Calculations on the point defect V<sub>Pd</sub><sup>0</sup> in tetragonal PdK<sub>3</sub>H<sub>5</sub> (#127) (36-atom cell) with hybrid DFT (HSE06) (remark: doubtful: the result may have an error that comes from the set-up or the analysis) yield a mean outward shift of the defect site's first shell of neighbours of -0.607 Å.

With DFT (PBEsol), we obtain for tetragonal ZnHgSTe (#115) an energy of formation of -0.32 eV per atom.

Calculations on the (10-10) surface of CoPt2Ni3 (P-3m1) (4.6 Å film) with DFT-LDA yield a net moment of 0.81 μB per atom.

With DFT (r2SCAN), we obtain for the (101) surface of VRh (P4/mmm) (8.7 Å film) a mean distance to the nearest neighbour of 2.542 Å, a distance between the film's outermost nuclei of 6.379 Å and a shortest distance between two atoms of 2.521 Å.

Calculations on a (112̄0)-oriented surface of rhombohedral CaHgI₂ (calcium mercury iodide) (#166) (d_slab = 15.4 Å) with hybrid DFT (HSE06) yield an electron affinity of 2.11 eV.

With BEEF-vdW, we obtain for the (10-10) surface of Ti3Co2Cu (P-3m1) (10.9 Å film) (remark: doubtful: it includes the strain energy of another functional's geometry) a surface energy of 2.19 J/m².

Calculations on the (001) surface of Cd3O2Cl2 (P21/c) (8.9 Å film) with hybrid DFT (HSE06) yield a computed smallest direct gap of 3.120 eV.

With GAM, we obtain for the point defect Bi<sub>Sn</sub> (next to 2 Ag and 5 Au) in orthorhombic Sn<sub>2</sub>In<sub>6</sub>AgAu<sub>7</sub> (#25) (1 in 4) (remark: doubtful: it includes the strain energy of another functional's geometry) a substitution energy of -0.07 eV.